First-principles data

Zn3S2Te (space group I-4m2), (001) plane strained biaxially by +1.2%; DFT-LDA; energy relative to the unstrained cell 1.605 meV/atom; mean in-plane stress, positive in tension 1.067 GPa
ZrRuRhGa (space group F-43m); DFT-LDA; volume 15 Å³/atom